| crystal | space group | system | method | remark | result |
|---|---|---|---|---|---|
| clean (110)-oriented RuAl surface | - | surface Al atom (bonded to 6 Ru and 3 Al, and to C and Ru of the adsorbate; level with the adsorbate-free surface's top heavy atom) beside intact adsorbed tricarbonyl(1,3-cyclohexadiene)ruthenium, coverage 1.00 per nm² | RPBE ΔSCF on r2SCAN+rVV10 geometries | its lab check passed, but had no case like this | binding energy offset of the aluminum 2p3/2 photoemission peak from the substrate's own peak 0.42 eV |
| the gas-phase dissociative ionization e⁻ + InMe(OSiMe3) → InMe + OSiMe3⁺ (rearranged) + 2 e⁻ | - | - | ωB97M-V//ωB97X-D3(BJ) | not checked against measurements | reaction threshold energy from thermochemistry at 0 K 8.59 eV |
| freestanding ZrO₂ membrane with (001) faces and 8 cation layers, derived from the monoclinic P21/c polymorph | - | with 2 × (O replaced by 2 F) on each face per 27 Å² cell | one-shot HSE06 on r2SCAN+rVV10 orbitals and geometries | not checked against measurements; the k-mesh can miss a band edge | electron affinity (EA) based on the bulk conduction band edge, averaged over the top and bottom surfaces 4.76 eV |
| non-crystalline Al₂SiO₅ | - | reaction Si-O + NH3 → Si-NH2 + H-O of one molecule with one Si-O bond, at one 1.6 Å bond picked for a low product, with the attacked Si bonded to 4 O, and the leaving O to 1 Si and 1 Al at an angle of 156° to the bond | PBE0-D3(BJ) on r2SCAN+rVV10 geometries | the same calculation in r2SCAN+rVV10 missed its lab check on reaction energies; a learned potential made the glass; other bonds change too; the search is unsure in glasses with a metal | reaction energy relative to the gas-phase molecule and the pristine glass (negative = exothermic) -0.53 eV |
| aqueous Zr(OH)₃-OZr(OH)₃ + H₂PO₄⁻ reaction (Zr–O cleavage, ZrO₂ cluster model) | - | 3 further explicit waters, etchant at 1 mol/L, a path on which the metal first binds the new group | ωB97M-V/SMD//B3LYP-D4 | this method missed its lab check; the change with temperature is unreliable; the metal has fewer neighbors than in many solids, so may react far more easily than its film; the metal may hold too few waters; ωB97M-V's barriers on metals are below measured ones; forms with a further bridge, which can be much lower, were left out | effective activation Gibbs energy at 80 °C (maximum rise above the lowest preceding minimum, reactants included) 55.0 kJ/mol; log10 of the reaction rate per bond in 1/s from the Eyring equation at 80 °C with 1 M etchant 4.7; effective activation Gibbs energy at 160 °C (maximum rise above the lowest preceding minimum, reactants included) 56.7 kJ/mol; log10 of the reaction rate per bond in 1/s from the Eyring equation at 160 °C with 1 M etchant 6.1 |
| H⁺ release from aqueous [NiF(H₂O)₅]⁺ to form dissolved [NiF(OH)(H₂O)₄] | - | - | ωB97M-V/SMD//B3LYP-D4 with 12 explicit outer waters | this method missed its lab check; the method's mean absolute error on like measurements is 1.6 log units | pKa value at 25 °C 12.1; standard free energy of reaction (ΔG°_r, 25 °C) 69.2 kJ/mol |
| butanal adsorbed on amorphous SiO2 with 4.1 OH per nm² | - | coverage 0.69 per nm², intact | ωB97M-V//r2SCAN+rVV10 | the same calculation in r2SCAN+rVV10 missed its lab check; one small patch, and a learned potential made the glass; the surface is metastable, as it has a lower form; at best metastable, as a reacted form is lower in r2SCAN+rVV10 | adsorption energy, negative when adsorption is favourable -1.20 eV |
| one Ta atom on free-standing monolayer 1H-MoS2 with Nb in place of one Mo | - | at its deepest site | r2SCAN+rVV10 | a lower state that displaces an atom of the sheet isn't counted | shortest Ta–Nb interatomic distance 3.01 angstrom |
| wurtzite aluminum nitride | - | nitrogen vacancy, in its lowest form at each charge | r²SCAN | the spin is unsure; not checked against measurements | (0/−1) thermodynamic transition level above the valence band edge 4.30 eV; pressure coefficient of the (0/-1) charge transition level with respect to the valence band edge 9 meV/GPa; pressure coefficient of EC − ε(0/-1) 33 meV/GPa |
| gas-phase reaction Zr(OEt)4 → Zr(OEt)3 + OEt | - | - | a collision-limit estimate on PBE0-D3(BJ) | not checked against measurements | upper bound on log10(k∞/s⁻¹) at 200 °C -28.3; upper bound on log10(k∞/s⁻¹) at 300 °C -19.5; upper bound on log10(k∞/s⁻¹) at 400 °C -13.4 |
| amorphous InGaZnO4 | - | O atom (bonded to 1 In and 3 Zn; 3.26 Å from the defect) at interstitial H (charge +1; as a hydroxyl; nearest metals Ga at 2.4 Å, Zn at 2.5 Å, Zn at 2.7 Å, Zn at 2.8 Å and Ga at 3.0 Å) | r²SCAN | such values missed their lab check; a learned potential made the glass | NQCC C_Q for ¹⁷O 1.73 MHz; quadrupolar asymmetry parameter ηQ 0.80 |
| amorphous Ga-Zn oxide (Ga:Zn = 2:1) | - | O atom (bonded to 2 Ga and 1 Zn; 3.13 Å from the defect) at an O vacancy holding one H (charge +1; as H on metal; the missing O was bonded to 2 Ga and 1 Zn; nearest metals Ga at 1.8 Å, Zn at 2.0 Å, Ga at 2.5 Å, Zn at 3.1 Å and Ga at 3.3 Å) | HSE06 on r2SCAN geometries | such values missed their lab check; a learned potential made the glass | NQCC C_Q for ¹⁷O 5.38 MHz |
| OH-containing amorphous SiO₂ (OH/Si molar ratio 1/6, cell composition Si₃₆O₇₅H₆) | - | reaction Si-OH + H2 → Si-H + H2O of one molecule with one Si-OH bond, at one 1.6 Å bond picked for a low product, with the attacked Si bonded to 4 O, and the leaving O to 1 H and 1 Si at an angle of 118° to the bond | rev-vdW-DF2 on r2SCAN+rVV10 geometries | barely checked against measurements; the glass is a bond-switching model; probably about 0.2 eV too low, to judge by coupled cluster on molecules; the highest of 2 saddles | energy of the transition state with respect to the separated reactants (free molecule and glass) 2.36 eV; activation energy relative to the molecule's lowest-energy state next to the bond 2.50 eV |
| amorphous In-Ga-Zn oxide (In:Ga:Zn = 2:1:2) | - | O atom (bonded to 2 In, 1 Ga and 1 Zn; 2.90 Å from the defect) at an O vacancy holding one H (charge +1; as H on metal; the missing O was bonded to 3 In and 1 Ga; nearest metals Ga at 1.8 Å, In at 2.4 Å, In at 2.5 Å, In at 2.5 Å and Ga at 3.6 Å) | r²SCAN | not checked against measurements; a learned potential made the glass; without the cell's charged background, about 0.2 eV higher per unit of positive charge; with the core hole its sign may differ | initial-state chemical shift of the O 1s binding energy from its mean in the defect-free film -0.08 eV; initial-state O 1s core-level shift (CLS) from the same atom's binding energy in the pristine structure -0.03 eV |
| SiH₃OC(CF₃)(CHC(CF₃)(O)) on Ir(211) | - | - | detailed balance with unit sticking on r2SCAN+rVV10//rev-vdW-DF2 | the same calculation in rev-vdW-DF2 missed its lab check on binding energies; some starts fell apart, so it may be short-lived | log10 of the thermal desorption rate constant k_des in s⁻¹ at 200 °C -15.1; log10 of the thermal desorption rate constant k_des in s⁻¹ at 300 °C -9.1; log10 of the thermal desorption rate constant k_des in s⁻¹ at 400 °C -4.9 |
| isolated ZnO(10-10) slab of 6 cation planes built from the P6_3mc wurtzite phase | - | 2×1 cell, with 1 NH3 taken up on each face per 34 Å² cell | LDA on r2SCAN+rVV10 geometries | not checked against measurements | surface energy σ (mean of both faces, relative to the crystal and free NH3 at 0 K) 0.4 J m⁻²; ΔE vs. bulk WZ (P63mc) + free NH₃ at 0 K 65.7 meV per cation; binding energy per adsorbed NH₃ relative to the pristine film (negative for favorable binding) -1.589 eV |
| Al₂Y | Fd-3m, no. 227 | averaged over orientations, single crystal with fully diffuse surfaces | r2SCAN + SOC + a Boltzmann size-effect model | not checked against measurements; its bulk resistivity comes from a calculation that missed its lab check | 295 K resistivity of a square nanowire, 5 nm × 5 nm cross-section 65.1 uOhm cm; 295 K resistivity of a square nanowire, 10 nm × 10 nm cross-section 46.4 uOhm cm; 295 K resistivity of a square nanowire, 20 nm × 20 nm cross-section 36.9 uOhm cm; 295 K resistivity of a square nanowire, 50 nm × 50 nm cross-section 31.4 uOhm cm |
| SiH₂CH₃* -> SiHCH₃* + H* on PtSi(011) with Si termination, in the b < a < c setting | - | - | optB88-vdW//rev-vdW-DF2 | the same calculation in rev-vdW-DF2 missed its lab check | activation energy from the adsorbed reactant 0.72 eV |
| wurtzite gallium nitride | P6₃mc, no. 186 | hydrogen interstitial paired with a hydrogen interstitial, charge 0, C3v symmetry, local vibrational mode: the 3rd highest of 3, mainly a rattling of the whole H2 molecule | RPBE at r2SCAN's lattice | - | harmonic vibrational frequency 882 1/cm |
| TiN(001)/a-HfO₂/TiN(001) (+5.2 O/nm²) | - | N atom (bonded to 5 Ti at 2.06 to 2.15 Å; 3.1 Å from the defect's centre; in the electrode's outer plane) at F on O's site (1.9 Å into the amorphous HfO2 from the electrode's outer plane) in a stack | r²SCAN | one small model of the interface; the stack has a lower, rebuilt form | ground-state QTAIM charge of N -1.70 e |
| gaseous RuF5 | - | name: ruthenium pentafluoride | ωB97X-D3(BJ) | - | zero point energy (ZPE) 0.319 eV; min. harmonic vib. freq. 122 1/cm; highest harmonic frequency 767 1/cm |
| CsCl-type ScRu | - | r2SCAN structure | LAK + Boltzmann transport with a constant mean free path | not checked against measurements | Δρ⊥/ρ0 (orbital, averaged over three axes, Bλ = 100 T·nm) 0.93 %; Δρ⊥/ρ0 (orbital, averaged over three axes, Bλ = 1000 T·nm) 22 %; orbital contribution to the longitudinal magnetoresistance at Bλ = 100 T nm, averaged over x, y and z 0.20 %; orbital contribution to the longitudinal magnetoresistance at Bλ = 1000 T nm, averaged over x, y and z 5.7 % |
| a-SiCN:H with 21 at.% H (modeled as Si₄₆N₃₂C₂₆H₂₈) | - | reaction Si-H + NH3 → Si-NH2 + H2 of one molecule with one Si-H bond, at one 1.48 Å bond picked as typical, with the attacked Si bonded to 1 H, 1 N and 2 C, and the leaving H to 1 Si | rev-vdW-DF2 on r2SCAN+rVV10 geometries | not checked against measurements; the glass is a bond-switching model; this glass's gap and easiest reactions may be those of defects | E(pre-reaction complex) − E(empty glass) − E(free molecule) -0.34 eV |
| clean tungsten (110) surface | - | bis(ethylbenzene)molybdenum adsorbed on a full inhibitor layer of butylphosphonic acid (bound by BuPO3H2 → PC4H10O3* + ½ H2; 5.4 per nm²), 1.48 nm² cell | rev-vdW-DF2//r2SCAN+rVV10 | not checked against measurements | energy change on adsorption of the intact molecule (negative if bound) -0.57 eV |
| H-decorated O vacancy near the interface of amorphous HfO₂ on amorphous In₃GaZn₂O₈ | - | 0.5 Å into the amorphous In3GaZn2O8 from interface 1 | TASK | one site in one model; the passivant doesn't stay bonded at the defect; the same calculation in HSE06 missed its lab check | (+3/+1) charge transition level above the VBM of amorphous In₃GaZn₂O₈ 0.81 eV |
| non-crystalline In-Ga oxide of metal composition In:Ga = 1:1 | - | In atom (bonded to 6 O at 2.09 to 2.43 Å), defect-free, quenched sample 4 | LAK on r2SCAN geometries | such values missed their lab check, which had only other elements; a learned potential made the glass | C_Q (e²qQ/h) of ¹¹⁵In -161 MHz |
| gas-phase dissociation AlMeI2 → AlI2 + CH3 | - | - | B2GP-PLYP-D3(BJ)//ωB97X-D3(BJ) | not checked against measurements | ΔE_diss(0 K) 3.31 eV |
| TS1 for Si-N hydrolysis of Si(NH₂)₃-NHBH₂ (SiBN cluster model) in water | - | 3 further explicit waters, in pure water, associative path; at this point: Si-O forms | B3LYP-D4/C-PCM | - | Si–N(leaving group) distance 1.749 angstrom; imaginary frequency (absolute value) 89 1/cm; d(Si–O) of the forming bond 2.821 angstrom; angle between the incoming and leaving groups at the reaction center 175 degrees |
| Ir single atom on free-standing graphene with a V_C defect whose 3 nearest-neighbour atoms are substituted by N | - | - | rev-vdW-DF2 on r2SCAN+rVV10 geometries | the same calculation in r2SCAN+rVV10 missed its lab check | binding energy at the most stable site, relative to the free atom (positive = bound) 4.32 eV; relative energy of the permeation transition state (reference: isolated atom) -2.32 eV; energy of the lowest-energy site referenced to the adatom on the pristine sheet -2.82 eV; ΔETS for passing through the sheet (ref. adatom on pristine sheet) -0.81 eV |
| an isolated pair of neutral Fe and Y atoms | - | lowest electronic state found, the interaction energy over the bare nuclei's repulsion | scalar-relativistic r2SCAN | not checked against measurements | screening function at an interatomic distance of 2 Å -0.000265 |
| TiN(001)/a-Al₂O₃/TiN(001) (+5.2 O/nm²) | - | added O atom (bonded to 4 Ti at 1.90 to 1.91 Å; 3.2 Å into the electrode from the electrode's outer plane) at interstitial O (3.2 Å into the electrode from the electrode's outer plane) in a stack | PBEsol ΔSCF on r2SCAN geometries | atoms' shifts narrowly missed their lab check; one small model of the interface; the stack has a lower, rebuilt form | oxygen 1s photoelectron binding energy Eb below the Fermi level, calibrated to one experimental reference line 530.68 eV |
| gas-phase reaction AsH2(OSiMe3) → AsH + SiMe3(OH) | - | - | ωB97M(2)//PBE0-D3(BJ) | not checked against measurements | enthalpy of reaction at 298 K 139.2 kJ/mol |